Compound	System	Theory	Remark	Quadrupole coupling C_Q of ⁶⁷Zn [MHz]
In-Zn-O in the amorphous phase (In:Zn at. ratio 1:5)	Zn atom (bonded to 4 O; 3.64 Å from the defect) at an O vacancy (charge 0; the missing O was bonded to 4 Zn; nearest metals Zn at 1.6 Å, Zn at 1.7 Å, Zn at 1.8 Å, Zn at 2.5 Å and In at 3.0 Å)	HSE06 on r²SCAN geometries	such values missed their lab check; a learned potential made the glass; it may ionize in a larger cell; the sign means little, as η is near 1	-38.0